Crystal	Case	Theory	Remark	IAO atomic charge of carbon in the electronic ground state [e]
SiO2 on the polar faces of 4H-SiC (model 3)	C atom (bonded to 1 F at 1.43 Å and 3 Si at 1.89 to 1.91 Å; bonded to the added F; 0.7 Å into the 4H-SiC from the interface at the C face (000-1) of 4H-SiC) at a C dangling bond (backed by three Si) with added F (charge 0; at the interface at the C face (000-1) of 4H-SiC) in a stack	DFT-HSE06	one small model of the interface	-0.49